Calculated properties

Q: What does DFT-r2SCAN give for In₃Pd₄Sb [Cmmm] (remark: doubtful)?
A: The density of states N(E) averaged over approximately E_F ± 0.2 eV is 0.437 states/eV per atom.

Task: estimate the HSE06+D3 result for C₃H₂F₆O₄S₂ [P2₁] (remark: doubtful).
Answer: average electron effective mass 3.08 mₑ

Task: estimate the SevenNet-0 (machine-learned potential) result for ScMnPd4 [F-43m].
Answer: cell volume per atom 17.3 Å^3/atom

Q: What does DFT-r2SCAN give for Cd₃STe₂ [Imm2]?
A: The a-axis length is 4.486 Å, the lattice parameter b is 13.46 Å, the cell parameter along the c axis is 6.291 Å, the volumetric mass density is 5.458 g/cm3, the average nearest-neighbour interatomic distance is 2.651 Å and the d_min(Cd–first shell) is 2.552 Å.

Task: estimate the PET-OMat-S (machine-learned potential) result for ZnHgSi2P4 [I-4].
Answer: VRH shear modulus G 46.32 GPa, VRH-averaged elastic modulus E 116.1 GPa, second-order elastic constant C11 122.0 GPa, second-order elastic constant C12 55.19 GPa, second-order elastic constant C13 58.96 GPa and second-order elastic constant C33 115.8 GPa

Task: estimate the vdW-DF3-opt1 result for Sc4Au3Cu [P4/mmm].
Answer: enthalpy of formation -0.71 eV per atom

Task: estimate the DFT-r2SCAN result for Ti6Y2N [P-3m1] (at 4.5 GPa).
Answer: a-axis length 6.279 Å, cell parameter along the c axis 4.743 Å, volumetric mass density 4.912 g/cm3, average nearest-neighbour interatomic distance 2.274 Å, d_min(Y–first shell) 3.046 Å and longest Y bond length in the first coordination shell 3.143 Å

Q: What does PET-OMat-S (machine-learned potential) give for Eu3Zn6Al3SiGe2 [C2]?
A: The bulk modulus B_0 is 62 GPa.

Q: What does DFT-r2SCAN give for ordered Sn₃.₅Si₂.₅Pb [R3m]?
A: The density of states N(E) averaged over approximately E_F ± 0.4 eV is 0.152 states/eV per atom.

Task: estimate the PET-OMat-S+D3(BJ) (machine-learned potential) result for Al₂GaAs₃ [P3m1] ((0001) in-plane biaxial strain of +3.6%).
Answer: cell volume per atom 24.1 Å^3/atom

Q: What does EV93 give for Al₃Ga₂BAs₆ [Cm]?
A: The m_h* (harmonic average over directions) is 0.207 mₑ.

Q: What does DFT-PBEsol give for GaCuClBr₃ [P1]?
A: The min. optical phonon freq. at Γ (imag. as negative) is 38.20 cm^-1, the average electronic part of the relative permittivity is 3.919 and the n_avg (long-wavelength limit, mean over directions) is 1.980.

Q: What does DFT-PBEsol give for AlB2-type TaB₂ [P6/mmm] ([0001], [112̄0] shear strain component = +2.4%)?
A: The density of states N(E) averaged over approximately E_F ± 0.2 eV is 0.325 states/eV per atom, the average v_F is 8.840 10⁵ m/s, the strain energy E_s is 3.873 meV/atom and the τ_shear is 5.577 GPa.

Q: What does MACE-MPA-0 (machine-learned potential) give for NaO₂Cl [C2/c]?
A: The enthalpy of formation is -0.84 eV per atom.
In the lab, it shows a formation enthalpy of -72.65 kcal/mol, or -0.7876 eV/atom (298 K).

Task: estimate the DFT (LDA) result for GaMg₂N [R3̄m].
Answer: enthalpy of formation -0.68 eV per atom

Task: estimate the MACE-MPA-0 (machine-learned potential) result for Cu₂CdO₃ [Cmmm].
Answer: bulk modulus B_0 123 GPa

Task: estimate the DFT-r2SCAN result for BaHSI [P6₃mc] (remark: doubtful).
Answer: m_h* (harmonic average over directions) 2.724 mₑ

Q: What does vdW-DF2 give for CuRh₈ [I4/mmm] (P = 12 GPa)?
A: The cell volume per atom is 14.4 Å^3/atom.

Task: estimate the mTASK result for ordered VPtS₃Te₀.₅Se₀.₅ [Cm] (fixed Nb₂Pt₂S₆TeSe cell).
Answer: net magnetic moment μ 0.19 μB per atom

Task: estimate the vdW-DF-C09 result for MgC₂ [P4₂/mnm] ((110) in-plane biaxial strain of -0.75%).
Answer: average electron effective mass 0.42 mₑ

Q: What does DFT-r2SCAN give for VRb₂SeCl₅ [I4mm]?
A: The enthalpy of formation is -1.61 eV per atom.

Q: What does DFT-r2SCAN give for NbHf₄C₄ [I4/m] ((001) in-plane biaxial strain of -3%)?
A: The cell volume per atom is 13.0 Å^3/atom.

Q: What does Stillinger-Weber (force field) give for ordered Hg₀.₆Zn₀.₄S [I4̄m2] (uniaxial strain ∥ [001]: +1%)?
A: The cell volume per atom is 22.9 Å^3/atom.

Task: estimate the DFT-PBEsol result for MoW₂Ta₃ [Cmmm] ((100) in-plane biaxial strain of +0.5%).
Answer: density of states N(E) averaged over approximately E_F ± 0.4 eV 0.744 states/eV per atom and mean in-plane stress (negative in compression) 1.522 GPa

Task: estimate the r2SCANh result for MnCa₂SbO₆ [C2/m] ([001], [010] shear strain component = +1.2%) (remark: not the ground state).
Answer: net magnetic moment μ 0.40 μB per atom

Task: estimate the LDA (VWN) result for CdCuNaS₂ [P3m1] (P = 6 GPa).
Answer: calculated E_g^dir 0.265 eV

Task: estimate the MS-PBEl result for InCu₆La₂ [P3̄m1] (remark: doubtful: it includes the strain energy of another functional's geometry).
Answer: enthalpy of formation -0.16 eV per atom

Task: estimate the vdW-DF-cx result for C4H12AuN2O6 [C2/c].
Answer: density of states N(E) averaged over approximately E_F ± 0.4 eV 0.111 states/eV per atom

Q: What does OFR2 give for Ta2Cu [Fmmm]?
A: The density of states N(E) averaged over approximately E_F ± 0.2 eV is 0.738 states/eV per atom and the average v_F is 4.699 10⁵ m/s.

Task: estimate the DD-RSH-CAM result for ordered Mg₀.₅Cd₀.₅S [P4̄m2] (fixed MgCdSe₂ cell).
Answer: calculated E_g^dir 3.355 eV

Task: estimate the vdW-DF3-opt1 result for Sn₃Ta₂S₁₀ [P3̄m1].
Answer: density of states N(E) averaged over approximately E_F ± 0.4 eV 0.259 states/eV per atom

Task: estimate the vdW-DF-cx result for MnSn₂Te₄ [R3̄m].
Answer: net magnetic moment μ 0.53 μB per atom